Simulation summary

Calculations on the reaction N2O* → N2* + O* on Ru(0001) precovered with 3.1 Me-amd per nm² (1.59 nm² cell, Me-amd: N,N'-dimethylacetamidinate) with RPBE//rev-vdW-DF2 (remark: the saddle has no imaginary mode on a rigid slab; the saddle is mainly another motion than the bond's breaking) yield a reverse activation energy relative to the separately adsorbed products of 3.07 eV and a transition-state energy referenced to the vapour-phase reactant of 0.44 eV.
Calculations on AlEt3 adsorbed on fluorinated anatase TiO2(101), with 5.2 terminal F and 5.2 bridging F per nm² (adsorbed without dissociation, 0.86/nm²) with r²SCAN+rVV10 (remark: the gap nearly closes, so it's sensitive to the cell and method; at best metastable, as a reacted form is lower in r2SCAN+rVV10) yield a shortest Al_ads–F_surf bond distance of 1.77 Å, a largest change in d(Al–C) from the free to the adsorbed molecule of 0.295 Å, a largest Δd(C-C) on adsorption of -0.051 Å and a largest change in d(C–H) from the free to the adsorbed molecule of -0.010 Å.
With PBEsol ΔSCF on r²SCAN+rVV10 geometries, we obtain for a C atom (bonded to 3 H and Si; C-Si 1.83 Å; one of 2 alike) of intact adsorbed SiMe3Cl on bare (10-10) face of beta-Si3N4 (at a coverage of 0.76/nm²) (remark: its lab check passed, but had no case like this; at best metastable, as a reacted form is lower) a binding energy Eb of the carbon 1s level with respect to the vacuum level of the surface without adsorbates (calibrated to one measured line) of 290.15 eV.
Calculations on the reaction Zn(CH3)2(g) → ZnCH3* + CH3* (dissociative adsorption; ZnCH3 goes to the Sb atom and CH3 to the In atom) at two bonded surface atoms (bare In and bare Sb) on clean (110) face of InSb (1.80 nm² supercell) with r²SCAN+rVV10 yield a d(Zn–Sb) at the TS (bond formed) of 2.64 Å, a d(C–In) at the TS (bond formed) of 2.32 Å, a R(Zn-C) in the transition-state geometry, bond broken of 2.38 Å and a lower bound on the imaginary frequency of the transition state of 66 cm⁻¹.
Calculations on the ligand transfer F* + SiCl2(CH3)2 → Cl* + SiFCl(CH3)2, which hands Cl to a top In atom (originally bonded to 3 O and 3 F) on fluorinated (111) surface of cubic bixbyite In2O3, 3.4 F atoms/nm² (1.78 nm² supercell) with transition-state theory on ωB97M-V//r²SCAN+rVV10 (remark: r2SCAN+rVV10 missed its lab check on barriers; the reagent may bind far more strongly at the surface's O) yield a log10 of the kinetic constant in s⁻¹ for the adsorbed molecule passing over the barrier at 150 °C of 2.2, a log10 of the kinetic constant in s⁻¹ for the adsorbed molecule passing over the barrier at 250 °C of 4.0 and a log10 of the kinetic constant in s⁻¹ for the adsorbed molecule passing over the barrier at 350 °C of 5.2.
With RPBE//rev-vdW-DF2, we obtain for TiI4* dissociation into TiI3* and I* on Al-terminated Al3Ti(110) with 17.9 preadsorbed Ti atoms per nm² (supercell area of 1.4 nm²) (remark: the program warned about an electronic state; it may split as it lands) an intrinsic activation energy of the surface step, from the adsorbed reactant of 0.03 eV.
With r²SCAN+rVV10, we obtain for an MFM capacitor of o-phase (Pca21) Hf0.5Zr0.5O2 (001) with its ZrN(001) top and bottom electrodes shorted (8 cation planes thick, ordered alloy, rock-salt ZrN strained to fit the film, abrupt single-domain model, polarization counted from cubic fluorite, polarized from bottom to top, with one O moved from the film's outermost layer into the electrode at the bottom interface, one per 53 Å², neutral cell) (remark: not checked against measurements; the defect may be spread over several sites) an electrons transferred from defect to bottom-electrode atoms (Bader) of -0.51, a defect-induced Bader electron gain of the top electrode's own atoms of 0.05, a QTAIM charge of the moved O of -1.33 e and a z-depth of the moved O relative to the electrode's first metal plane (positive into the electrode) of 0.95 Å.
With B3LYP-D4/C-PCM, we obtain for the second transition state in the aqueous cleavage of the Si-O bond of Si(CH3)2(OH)-OSiH3 (a cluster model of a low-k organosilicate) by HF2⁻ with NH4⁺ (3 further explicit waters, etchant at 1 mol/L, its parts already together, associative path; at this point: Si-O breaks and H transfer) a Si–O_LG distance (LG: leaving group) of 2.260 Å and a magnitude of the imaginary frequency ν‡ of 90 cm⁻¹.
Calculations on the gas-phase protolysis Ni(NH2)Cl + NH3 → Ni(NH2)2 + HCl with collision-limit rate theory on ωB97M-V//ωB97X-D3(BJ) (remark: this method missed its lab check on rates; no saddle was found, and the real rate may be far lower) yield a log10 of the upper-bound bimolecular rate constant in cm³/(molecule·s) at 100 °C (high-pressure limit) of -24.5, a log10 of the upper-bound bimolecular rate constant in cm³/(molecule·s) at 200 °C (high-pressure limit) of -21.3, a log10 of the upper-bound bimolecular rate constant in cm³/(molecule·s) at 300 °C (high-pressure limit) of -19.2 and a log10 of the upper-bound bimolecular rate constant in cm³/(molecule·s) at 400 °C (high-pressure limit) of -17.7.
With RPBE ΔSCF on r²SCAN+rVV10 geometries, we obtain for a surface Rh atom (bonded to 9 Rh, and to C of the adsorbate; 0.2 Å above the adsorbate-free surface's top heavy atom) beside reacted Cr(CO)6 (split into C4CrO4 (on Rh) and 2 × CO (on Rh)) on bare Rh(111) surface (at a coverage of 1.01/nm²) (remark: its lab check passed, but had no case like this; other products may be lower) an EB(Rh 3d5/2) (EF = 0, calibrated to one experimental line) of 307.63 eV and a Rh 3d5/2 CLS relative to the substrate component of 0.41 eV.
With r²SCAN, we obtain for a Ga atom (bonded to 4 O; 2.90 Å from the defect) at an O vacancy holding two H (charge 0; as two H on metals; the missing O was bonded to 2 Ga and 1 Zn; nearest metals Ga at 1.7 Å, Ga at 1.9 Å, Zn at 2.0 Å, Ga at 3.0 Å and Ga at 3.2 Å) in amorphous gallium zinc oxide with an atomic Ga:Zn ratio of 5:1 (remark: not checked against measurements; a learned potential made the glass; with the core hole its sign may differ) a Ga 1s binding energy shift in the initial-state approximation, relative to the Ga mean in the pristine film of -0.21 eV and an initial-state ΔBE(Ga 1s) vs. the same atom without the defect of 0.09 eV.
Calculations on the reaction SnH4(g) → SnH3* + H* (dissociative adsorption; SnH3 goes to the Ge rest atom and H to the Ge adatom) at an adatom and the nearest rest atom (bare Ge and bare Ge) on clean Ge(111)-2×2 with adatoms (1.66 nm² cell) with transition-state theory on rev-vdW-DF2//r²SCAN+rVV10 (remark: r2SCAN+rVV10 missed its lab check on barriers; a barrierless path may exist; a lower path may exist) yield a log10 r (r in s⁻¹ per free site), from the gas phase at 1 Torr and 300 °C of -0.5, a log10 r (r in s⁻¹ per free site), from the gas phase at 1 Torr and 400 °C of -0.1, a log10 r (r in s⁻¹ per free site), from the gas phase at 1 Torr and 500 °C of 0.3, a log10[k(300 °C)/s⁻¹], starting from the adsorbed state of 6.6, a log10[k(400 °C)/s⁻¹], starting from the adsorbed state of 7.3 and a log10[k(500 °C)/s⁻¹], starting from the adsorbed state of 7.7.
Calculations on an H atom (neighbours Ga at 1.58 Å (which has 3 O), Ga at 1.81 Å (4 O); nearest O at 2.23 and 2.63 Å) at an O vacancy holding one H (charge +1; as H on metal; the missing O was bonded to 3 Ga; nearest metals Ga at 1.7 Å, Ga at 1.9 Å, Ga at 2.3 Å, Ga at 3.0 Å and Ga at 3.7 Å) in non-crystalline Ga2O3 with LAK on r²SCAN geometries (remark: such values missed their lab check, which had only other elements; a learned potential made the glass) yield a ²H quadrupole coupling C_Q (eQV_zz/h) of 0.098 MHz and an asymmetry parameter of the nuclear quadrupole interaction of 0.23.
Calculations on an added nitrogen atom in amorphous Ta50C25N25 (one amorphous cell, bottleneck saddle of the minimum-barrier percolation path, C 1.48 Å, Ta 2.06 Å, Ta 2.06 Å, Ta 2.09 Å nearby, zero-point energy excluded) with PBEsol on rescaled r²SCAN geometries (remark: not checked against measurements; a cell of the glass isn't fully settled; the settled glass's own saddles weren't calculated, which makes the barrier unsure; a most stable site has a host atom moved to another place, and a lower one may have been missed; exchange with the host's own atoms wasn't searched, and may be easier; for H in metallic glasses such barriers are mostly above the measured ones; a learned potential made the glass) yield an energy barrier to diffusion E_diff of 3.54 eV.
With HSE, we obtain for the complex formed by an O vacancy defect and a H interstitial (v_O–H_i) in monoclinic hafnium oxide (on O bonded to 3 Hf at 2.08 Å on average, magnetization 1 μB per cell at charge +2 and 0 μB per cell at charge +1, not the lowest-energy form at charge +2) (remark: one charge is never the lowest (negative U); the pair isn't bound at some charges) a total mass-weighted distortion ΔQ (+2/+1) of 3.11 amu^½ Å and a largest shift in atomic position between the relaxed +2 and +1 charge states of 0.14 Å.
With DFT-LDA, we obtain for perovskite SrZrO3 with 2 Nb for Zr and 1 Sr vacancy in 8 formula units (lowest arrangement found, stress-free, space group P1, pseudocubic axes a ≤ b ≤ c) (remark: not checked against measurements) a lattice parameter a of 4.014 Å, a unit-cell edge length b of 4.020 Å, a c-axis length of 4.037 Å, a V/Z of 65.15 Å3, an average cation–anion–cation bond angle between linked octahedra of 157.7 degrees and a largest deviation of α, β or γ from 90° of 0.3 degrees.
With r²SCAN+rVV10//rev-vdW-DF2, we obtain for the reaction Cu(hfac)(vtms)* → Cu(vtms)* + hfac* on Al-terminated θ-CuAl2(001) precovered with 5.5 C2H5 per nm² (1.83 nm² cell, hfac: hexafluoroacetylacetonate, vtms: vinyltrimethylsilane, SiC5H12) (remark: the same calculation in rev-vdW-DF2 missed its lab check on clean surfaces' barriers; the surface itself rearranges; it may split as it lands; the layer rearranges into a higher form than its reference, and a lower one may exist; no saddle was found on the path) an energy of the highest point on the proposed path relative to the adsorbed reactant of 0.65 eV.
With r²SCAN+rVV10//rev-vdW-DF2, we obtain for MoO2I2* dissociation to MoOI2* + O* on Al/Mo(321) with 5.4 Al atoms/nm² (supercell area of 1.11 nm²) (remark: the same calculation in rev-vdW-DF2 missed its lab check on clean surfaces' barriers; it may split as it lands) an intrinsic activation energy of the surface step, from the adsorbed reactant of 0.34 eV.
Calculations on the complex formed by a Ge dopant on a Ga site and a Mn dopant on a Ga site (Ge_Ga–Mn_Ga) in GaN (gallium nitride) (charge 0, spin 5/2, about C1 symmetry, nucleus: Ga with 4 N at 1.89 to 2.01 Å, 3.18 Å from the atom with the most spin) with r²SCAN on HSE06 geometries (remark: the isotropic part lacks core polarization; in a test radical the isotropic part was over 25% off the all-electron value) yield a ⁶⁹Ga isotropic hyperfine coupling of 11.8 MHz and a dipolar hyperfine coupling T(⁶⁹Ga) (A∥ = A_iso + 2T) of 0.54 MHz.
With optB88-vdW on rev-vdW-DF2 geometries, we obtain for an ordered monolayer of the carboxylic acid C12H24O3 (R-COOH → RCOO* + ½ H2, R = 11-hydroxyundecyl) on clean nickel (111) surface (surface density 5.5 molecules per nm², 2 in each cell) (remark: not checked against measurements; uncertain by about 0.2 μB) an adsorption-induced change in the spin magnetic moment of the ferromagnetic slab of 0.1 μB per molecule.
Calculations on the band of the bend of OH bonded to Hf and Si (mixed with the Si-O stretch of OH bonded to Si; bend of OH bonded to Si; the higher in wavenumber of 2 such; 2 modes per cell) at the reacting site before the step Hf-O-H* + InMe3 → Hf-O-InMe2* + CH4 (earlier: HfCl4 binds at O-H and loses Cl as HCl, then H2O replaces the grafted group's Cl with OH, releasing HCl (three times)) on α-cristobalite SiO2(101) with a single-silanol density of 4.9 nm⁻² (1.6 nm² surface cell) with GGA-PBEsol (remark: not checked against measurements) yield an absolute IR intensity A per cell (E-field perpendicular to the surface) of 230 km/mol.
With LC-ωPBE-D3(BJ)/SMD//B3LYP-D4 with no outer waters, we obtain for the aqueous conversion of [Hg(SO4)(OH)(H2O)2]⁻ (distorted seesaw, singlet, ligand bound by 1 sulfuryl O) to [Hg(SO4)(OH)(H2O)]⁻ (T-shaped, singlet, ligand bound by 1 sulfuryl O) (balanced by liquid water; ligand, in any protonation state: sulfate) (remark: not checked against measurements) a change in standard Gibbs free energy at 25 °C of -6.9 kJ/mol.
With RPBE on rescaled r²SCAN geometries, we obtain for a free-standing wire, 0.49 nm across and running along [2-1-10], of Pt2Al3 (P-3m1) (periodic Al3Pt2 cell of 5 atoms, current parallel to the wire, at 300 K) (remark: not checked against measurements; partly reconstructed from the ideal cut) a ballistic electrical conductance for a chemical potential shift of -0.2 eV of 2.93 G₀, a ballistic electrical conductance for a chemical potential shift of -0.1 eV of 2.99 G₀, a ballistic electrical conductance for a chemical potential shift of +0.1 eV of 3.00 G₀ and a ballistic electrical conductance for a chemical potential shift of +0.2 eV of 2.97 G₀.
With HSE, we obtain for a C dopant on a Zr site (C_Zr) in zircon (ZrSiO4) a closest carbon–oxygen distance, charge state +4 of 1.27 Å, a magnitude of the C displacement from its lattice site for defect charge +4 of 1.50 Å, a closest carbon–oxygen distance, charge state +3 of 1.27 Å, a magnitude of the C displacement from its lattice site for defect charge +3 of 1.54 Å, a closest carbon–oxygen distance, charge state +2 of 1.28 Å and a magnitude of the C displacement from its lattice site for defect charge +2 of 1.48 Å.